According to r²SCAN+rVV10 shifted to the HSE06 gap, Ca5GeBr12 (C2/m) has a refractive index at 589 nm normal to the ab plane of 1.90, a RI at 589 nm (along a) of 1.95 and a refractive index nb at 589 nm of 1.95.
According to r²SCAN shifted to the HSE06 gap, Sn3SbF9 (Pbcm) has a RI at 589 nm (along a) of 1.78, a refractive index nb at 589 nm of 1.82 and a c-axis refractive index at 589 nm of 1.87.